Calculated properties

| compound | space group | functional | remark | energy of formation [eV/atom] |
|---|---|---|---|---|
| NiFeHf4 | P4/mmm | r2SCAN | - | -0.12 |
| GaAl6P3As4 | R3m | vdW-DF-cx | doubtful: it includes the strain energy of another functional's geometry | -0.49 |
| Co5W | P-62m | RPA@PBEsol | doubtful: it includes the strain energy of another functional's geometry | 0.11 |
| Ga2InAl2As5 | Cm | PET-OMAD-S (machine-learned potential) | - | -0.33 |
| Zn2MgS3 | P3m1 | HSE06 | doubtful: it includes the strain energy of another functional's geometry | -1.13 |
| SnPdMg4 | I422 | PBEsol | - | -0.30 |
| ScAgGeO4 | I-4 | HSE06 | - | -2.02 |
| LaHf2NbO8 | I-4 | HSE06 | - | -3.34 |
| SnLu2CaO6 | R3 | SevenNet-0 (machine-learned potential) | - | -2.97 |
| InBiO3 | R3c | LAK | doubtful: it includes the strain energy of another functional's geometry | -1.65 |
| Zr5HfN6 | P4/mmm | HSE06 | - | -1.84 |
| WMoTi2S2Te6 | Cm | r2SCAN+rVV10 | - | -0.65 |